Q: What does LAK give for orthorhombic ZrHfSi2 (Pmmm, No. 47) (using the ZrTiSi2 cell parameters)?
A: The average Fermi velocity is 6.182 10⁵ m/s.

Q: What does GGA-PBEsol give for ZrNbMo2 (P2/m) (remark: doubtful)?
A: The average Fermi velocity is 4.446 10⁵ m/s.

Q: What does PBE+U give for AlB2-type HoB2?
A: The average Fermi velocity is 5.979 10⁵ m/s and the max. atomic spin moment ms is 3.985 μ_B.

Q: What does r²SCAN give for hexagonal MnFe3 (P-6m2, No. 187) (remark: doubtful)?
A: The average Fermi velocity is 3.251 10⁵ m/s.

Task: estimate the DFT-LDA result for Ga3Al (P4/mmm) (remark: doubtful).
Answer: average Fermi velocity 12.02 10⁵ m/s

Q: What does r²SCAN give for cubic BiSi3 (Im-3m, No. 229) ((001) biaxial strain, ε = +2%) (remark: doubtful)?
A: The average Fermi velocity is 9.277 10⁵ m/s.

Q: What does r²SCAN give for rhombohedral AgCuAl2 (R3m, No. 160) ((11-20) biaxial strain, ε = +2%) (remark: doubtful)?
A: The average Fermi velocity is 8.519 10⁵ m/s.

Task: estimate the GGA-PBEsol result for orthorhombic ZrTiSi2 (Cmmm, No. 65) (remark: doubtful).
Answer: average Fermi velocity 3.913 10⁵ m/s